Crystal, Space group, Theory, Formation energy from the elements [eV/atom]
ScInN2, "Amm2, no. 38", DFT (PBEsol), -0.92